1. GeSi2 (space group P21/m), (010) surface, 7.8 Å film, hydrogen-capped: r2SCAN meta-GGA ionisation energy 4.78 eV
2. (001) Ca2BiF surface (space group No. 14), thickness t = 6.9 Å: r2SCAN meta-GGA ionisation energy 3.51 eV
3. (100) ordered Mg0.4Hg0.2Zn0.4Se surface (space group No. 119), thickness t = 4.1 Å: SOGGA ionisation energy 5.54 eV
4. Li3YAs2, slab model of the (10-10) surface, ~11 Å thick, indexed on the ordered crystal's axes, outermost Li replaced by Na: DFT (PBEsol) ionisation energy 2.99 eV